Computed values

| Compound | Space group | Case | Method | Remark | Result |
|---|---|---|---|---|---|
| orthorhombic BaSn$_{2}$S$_{3}$ (barium tin sulfide) | #63 | - | PET-OMat-S (machine-learned potential) | - | frequency of the lowest Γ-point optical mode (negative values denote imaginary frequencies) -149.7 cm⁻¹ |
| BaLaMn2O6 | P4/mmm | spins ferromagnetic | DFT (PBEsol) | - | DOS within ~0.2 eV of E$_{F}$ 0.115 states/eV per atom; spin polarisation near the Fermi level 99.79 %; largest atomic spin magnetic moment 3.012 μ_B |
| monoclinic LiMn$_{2}$N$_{2}$F$_{2}$ | #8 | - | DFT (PBE) | not the ground state; doubtful | effective mass of electrons 3.39 m_e |
| GeSe | - | 2D form, strained +1% along both in-plane axes | DFT (PBEsol) | - | mean nearest-neighbour (NN) spacing 2.501 Å; vertical distance between the top and bottom atoms 2.630 Å; minimum first-shell distance around Se 2.501 Å; distance from Se to its farthest first-shell neighbor 3.047 Å |
| monoclinic intermetallic TiTaMo$_{4}$ | #10 | (001)-plane biaxial strain: +1.5% | PET-OMAD-S (machine-learned potential) | - | energy relative to the unstrained structure 6.229 meV atom⁻¹; mean in-plane stress σ$_{∥}$ (positive = tensile) 4.303 GPa |
| Fe3IrPt3Ni5 | Pmmm | - | revPBE | - | net spin moment 1.14 μB/atom |
| HfNb2CN2 | P3m1 | -1% biaxial strain in the (11-20) plane | DFT (r2SCAN) | - | DOS within ~0.2 eV of E$_{F}$ 0.401 states/eV per atom; energy relative to the unstrained structure 4.098 meV atom⁻¹; mean in-plane stress σ$_{∥}$ (positive = tensile) -5.811 GPa |
| tetragonal intermetallic NiW | #123 | using the NiFe cell parameters | PET-OMat-S (machine-learned potential) | - | c$_{44}$ 275.8 GPa |
| orthorhombic Sn$_{2}$WMoS$_{8}$ (tin tungsten molybdenum sulfide) | #25 | -1.5% strain applied along the [100] axis | r2SCAN+rVV10 | - | DOS within ~0.4 eV of E$_{F}$ 0.329 states/eV per atom |
| tetragonal VNbO$_{4}$ (vanadium niobium oxide) | #119 | spin-polarized, FM | MS2 | - | mean atomic volume 12.2 Å³ per atom |
| tetragonal TlAl$_{2}$CP | #99 | - | DFT (LDA) | - | mean atomic volume 18.8 Å³ per atom |
| 1T-TiSSe | P3m1 | - | rev-vdW-DF2 | without LO-TO splitting | ω$_{max}$(Γ) 353 cm⁻¹ |
| trigonal MoVSeTe$_{3}$ | #156 | - | rev-vdW-DF2 | - | formation energy from the elements -0.38 eV atom⁻¹ |
| trigonal Hf$_{4}$S$_{7}$Se | #156 | (0001)-plane biaxial strain: -1.5% | r2SCAN+rVV10 | - | calculated minimum direct energy gap 1.207 eV |
| monoclinic Mo$_{4}$S$_{7}$Se | #8 | (100)-plane biaxial strain: -1.6% | r2SCAN+D3(BJ) | - | unit cell dimension a 25.60 Å; b-axis lattice constant 3.134 Å; lattice constant c 5.426 Å; mass density 5.364 g/cm³; mean nearest-neighbour (NN) spacing 2.399 Å; minimum first-shell distance around Se 2.508 Å |
| monoclinic W$_{3}$Zr$_{2}$Si$_{4}$ (tungsten zirconium silicide) | #12 | - | DFT (r2SCAN) | - | DOS within ~0.2 eV of E$_{F}$ 0.517 states/eV per atom |